Sr2Ag2MnO2Se2 in I4/mmm, #139 | HSE06 hybrid DFT | cell volume per atom 18.9 A^3/atom
V4MnIr5 in P4/mmm, #123 | DFT-LDA | computed E_gap 0.00 eV
YOI in P4/nmm, #129, lattice parameters set to PuOI values | HISS | computed E_gap 4.80 eV
Cu2Ge in P4/nmm, #129 | WC | computed E_gap 0.00 eV